Simulation summary

Calculations on gaseous CoMe2 (name: dimethylcobalt) with G0W0@ωB97X-D3(BJ)//ωB97X-D3(BJ) (remark: not checked against measurements) yield an ionization energy of occupied level 19, counted from the highest, degenerate levels grouped of 21.4 eV.
Calculations on gaseous Si(OMe)2(OEt) (name: ethoxodimethoxosilicon) with G0W0@ωB97X-D3(BJ)//ωB97X-D3(BJ) (remark: not checked against measurements) yield an ionization energy of occupied level 19, counted from the highest, degenerate levels grouped of 24.2 eV, an ionization energy of occupied level 20, counted from the highest, degenerate levels grouped of 30.9 eV and an ionization energy of occupied level 21, counted from the highest, degenerate levels grouped of 31.6 eV.
With G0W0@ωB97X-D3(BJ)//ωB97X-D3(BJ), we obtain for gaseous ZrCl3(dmp) (name: trichloro(3-dimethylaminopropyl)zirconium) (remark: not checked against measurements) an ionization energy of occupied level 19, counted from the highest, degenerate levels grouped of 22.6 eV, an ionization energy of occupied level 20, counted from the highest, degenerate levels grouped of 23.7 eV, an ionization energy of occupied level 21, counted from the highest, degenerate levels grouped of 23.9 eV, an ionization energy of occupied level 22, counted from the highest, degenerate levels grouped of 24.1 eV, an ionization energy of occupied level 23, counted from the highest, degenerate levels grouped of 25.1 eV and an ionization energy of occupied level 24, counted from the highest, degenerate levels grouped of 29.8 eV.
Calculations on gaseous Hf(MeCp)Me(OMe) (name: methoxo(methyl)(methylcyclopentadienyl)hafnium) with G0W0@ωB97X-D3(BJ)//ωB97X-D3(BJ) (remark: not checked against measurements) yield an ionization energy of occupied level 19, counted from the highest, degenerate levels grouped of 21.7 eV, an ionization energy of occupied level 20, counted from the highest, degenerate levels grouped of 22.5 eV, an ionization energy of occupied level 21, counted from the highest, degenerate levels grouped of 23.9 eV, an ionization energy of occupied level 22, counted from the highest, degenerate levels grouped of 27.0 eV, an ionization energy of occupied level 23, counted from the highest, degenerate levels grouped of 29.9 eV and an ionization energy of occupied level 24, counted from the highest, degenerate levels grouped of 39.1 eV.
With G0W0@ωB97X-D3(BJ)//ωB97X-D3(BJ), we obtain for gaseous Si(nBu)F2 (name: butyldifluorosilicon) (remark: not checked against measurements) an ionization energy of occupied level 19, counted from the highest, degenerate levels grouped of 19.8 eV, an ionization energy of occupied level 20, counted from the highest, degenerate levels grouped of 21.3 eV, an ionization energy of occupied level 21, counted from the highest, degenerate levels grouped of 23.8 eV, an ionization energy of occupied level 22, counted from the highest, degenerate levels grouped of 25.7 eV and an ionization energy of occupied level 23, counted from the highest, degenerate levels grouped of 37.1 eV.
With G0W0@ωB97X-D3(BJ)//ωB97X-D3(BJ), we obtain for gaseous RhCp(NCMe) (name: (acetonitrile)(cyclopentadienyl)rhodium) (remark: not checked against measurements) an ionization energy of occupied level 19, counted from the highest, degenerate levels grouped of 23.4 eV, an ionization energy of occupied level 20, counted from the highest, degenerate levels grouped of 27.1 eV and an ionization energy of occupied level 21, counted from the highest, degenerate levels grouped of 27.5 eV.
Calculations on gaseous MoF4Cl (name: chlorotetrafluoromolybdenum) with G0W0@ωB97X-D3(BJ)//ωB97X-D3(BJ) (remark: not checked against measurements) yield an ionization energy of occupied level 19, counted from the highest, degenerate levels grouped of 26.1 eV, an ionization energy of occupied level 20, counted from the highest, degenerate levels grouped of 35.7 eV, an ionization energy of occupied level 21, counted from the highest, degenerate levels grouped of 36.4 eV and an ionization energy of occupied level 22, counted from the highest, degenerate levels grouped of 37.5 eV.
With G0W0@ωB97X-D3(BJ)//ωB97X-D3(BJ), we obtain for gaseous Si(nBu)Cl2 (name: butyldichlorosilicon) (remark: not checked against measurements) an ionization energy of occupied level 19, counted from the highest, degenerate levels grouped of 23.7 eV, an ionization energy of occupied level 20, counted from the highest, degenerate levels grouped of 25.1 eV, an ionization energy of occupied level 21, counted from the highest, degenerate levels grouped of 25.5 eV and an ionization energy of occupied level 22, counted from the highest, degenerate levels grouped of 25.8 eV.
Calculations on gaseous Ti(MeCp)Br3 (name: tribromo(methylcyclopentadienyl)titanium) with G0W0@ωB97X-D3(BJ)//ωB97X-D3(BJ) (remark: not checked against measurements) yield an ionization energy of occupied level 19, counted from the highest, degenerate levels grouped of 23.3 eV, an ionization energy of occupied level 20, counted from the highest, degenerate levels grouped of 23.3 eV, an ionization energy of occupied level 21, counted from the highest, degenerate levels grouped of 23.5 eV, an ionization energy of occupied level 22, counted from the highest, degenerate levels grouped of 24.7 eV and an ionization energy of occupied level 23, counted from the highest, degenerate levels grouped of 28.1 eV.
With G0W0@ωB97X-D3(BJ)//ωB97X-D3(BJ), we obtain for gaseous SiMe(OEt)2 (name: diethoxo(methyl)silicon) (remark: not checked against measurements) an ionization energy of occupied level 19, counted from the highest, degenerate levels grouped of 17.8 eV, an ionization energy of occupied level 20, counted from the highest, degenerate levels grouped of 20.5 eV, an ionization energy of occupied level 21, counted from the highest, degenerate levels grouped of 22.5 eV, an ionization energy of occupied level 22, counted from the highest, degenerate levels grouped of 24.2 eV, an ionization energy of occupied level 23, counted from the highest, degenerate levels grouped of 30.8 eV and an ionization energy of occupied level 24, counted from the highest, degenerate levels grouped of 31.3 eV.
With G0W0@ωB97X-D3(BJ)//ωB97X-D3(BJ), we obtain for gaseous Fe(C4H6) (name: (butadiene)iron) (remark: not checked against measurements) an ionization energy of occupied level 19, counted from the highest, degenerate levels grouped of 14.7 eV, an ionization energy of occupied level 20, counted from the highest, degenerate levels grouped of 16.5 eV, an ionization energy of occupied level 21, counted from the highest, degenerate levels grouped of 17.4 eV, an ionization energy of occupied level 22, counted from the highest, degenerate levels grouped of 20.4 eV, an ionization energy of occupied level 23, counted from the highest, degenerate levels grouped of 22.5 eV and an ionization energy of occupied level 24, counted from the highest, degenerate levels grouped of 25.2 eV.
Calculations on gaseous GaMePh (name: methyl(phenyl)gallium) with G0W0@ωB97X-D3(BJ)//ωB97X-D3(BJ) (remark: not checked against measurements) yield an ionization energy of occupied level 19, counted from the highest, degenerate levels grouped of 26.2 eV.